We ran DFT-LDA on HfTh2O3I6 in Cm and found that its CBM effective mass is 0.49 m_e.

When Sc<sub>4</sub>Ba<sub>3</sub>O<sub>9</sub> in R-3m is calculated with SevenNet-l3i5 (machine-learned potential) (remark: without LO-TO splitting), the highest optical phonon frequency at Γ is 702 cm⁻¹.

When InHf<sub>4</sub>ZnC<sub>2</sub> in P-6m2 is calculated with SevenNet-0 (machine-learned potential), the volume is 17.3 Å3/atom.

When InPdZrLi in F-43m is calculated with GGA-PBEsol, the lowest ω<sub>opt</sub>(Γ) (< 0 if imaginary) is 159.0 cm⁻¹ and the birefringence (n<sub>e</sub> − n<sub>o</sub>) is 0.000.

We ran r²SCAN on Cu<sub>2</sub>TiSb in P4/mmm and found that its volume is 15.3 Å3/atom.

We ran MEAM (force field) on Pt<sub>3</sub>V in Pm-3m (under uniaxial strain of +1.5% in the [001] direction) and found that its energy relative to the unstrained structure is 1.531 meV/atom and its uniaxial stress (+ tensile, − compressive) is 2.338 GPa.

We ran GGA-PBEsol on LaLuCu2O2Te2 in P4mm and found that its bulk modulus is 81 GPa.

We ran r²SCAN on ThCr2Si2-type Rh<sub>2</sub>BaAs<sub>2</sub> and found that its electronic DOS in a window of about ±0.2 eV centered on the Fermi energy is 0.665 states/eV per atom, its isotropically averaged Drude plasma energy is 4.101 eV, its ab-plane unscreened plasma frequency is 4.178 eV, its ħω_p,c is 3.943 eV, its direction-averaged ρλ is 14.70 10⁻¹⁶ Ω m² and its ρλ perpendicular to the c-axis is 13.83 10⁻¹⁶ Ω m².